DFT results

When Fe3CoNi2 in C2/m (-1% uniaxial strain along [001]) is calculated with DFT (PBE), the DOS within ~0.2 eV of E_F is 0.872 states/eV per atom, the spin polarisation near the Fermi level is -59.20 %, the maximum local spin moment is 2.630 Bohr magnetons, the energy relative to the unstrained structure is 0.837 meV/atom and the uniaxial stress (+ tensile, − compressive) is -2.434 GPa.